Q: What does MACE-MPA-0 (machine-learned potential) give for Ni3CuSi2 (P6/mmm)?
A: The frequency of the lowest Γ-point optical mode (negative values denote imaginary frequencies) is 56.26 cm^-1.

Q: What does r2SCAN+D3(BJ)-ATM give for CsAcTeSe (R3m)?
A: The static dielectric constant ε_0 is 10.7.

Task: estimate the r2SCAN+D3(BJ) result for K4SeSO6 (P3m1) (-2% biaxial strain in the (0001) plane) (remark: without LO-TO splitting).
Answer: ω_max(Γ) 978 cm^-1

Task: estimate the PBEsol result for Cs2Ba2AsSb (P4mm).
Answer: average volume per atom 46.8 Å3/atom